DFT results

Within PBE+D3(BJ), TiSTe (P3m1, No. 156) is found to have a lattice parameter a of 3.509 Å and a unit-cell parameter c of 6.082 Å.
The (010) surface of CoNiGeSi (Pmc21) (11.8 Å film) was studied in DFT-PBE, where its mean nearest-neighbour (NN) spacing equals 2.290 Å, its film thickness t from the outermost nuclear positions equals 10.46 Å and its shortest interatomic distance equals 2.239 Å.
A slab model of the (10-10) surface of NaHg2 (approximately 14 Å thick, with Al on the outermost Hg sites) was studied in BLYP, where its work function equals 3.6 eV.
Within r²SCAN+SOC, a slab model of the (110) surface of WMo2 (ca. 9 Å thick) is found to have a work function of 4.8 eV.
Within DFT (LDA), a free-standing 2D crystal of InGaS2 (R3m, No. 160) (3 monolayers) is found to have a computed smallest valence-to-conduction band gap at the same k-point of 1.028 eV.
Within DFT-PBEsol, GeHfSiO6 (P2, No. 3) is found to have a formation enthalpy of -2.6 eV per atom.
Within DFT-PBEsol, a slab model of the (110) surface of CoNiAl2 (approximately 8 Å thick, with In on the outermost Al sites) is found to have a work function of 4.3 eV.
Pt2STe2Se (P3m1) was studied in r²SCAN+rVV10 (remark: doubtful: it includes the strain energy of another functional's geometry), where its formation energy referenced to the P3m1 phases of Pt2SSe3 and Pt2STe3 equals -2.562 meV atom⁻¹.